Computed values

| Formula | Functional | N-Si distance in the transition state (breaking bond) [Å] | Magnitude of the transition state's imaginary frequency (rigid slab) [cm-1] | Net Bader charge on the adsorbate in the transition state [e] | Zero-point correction to the forward barrier [eV] |
|---|---|---|---|---|---|
| elementary step SiCl<sub>2</sub>N(CH<sub>3</sub>)<sub>2</sub>* → N(CH<sub>3</sub>)<sub>2</sub>* + SiCl<sub>2</sub>* on CoSi<sub>2</sub>(110) with mixed Co/Si termination | rev-vdW-DF2 | 2.89 | 62 | -0.55 | -0.05 |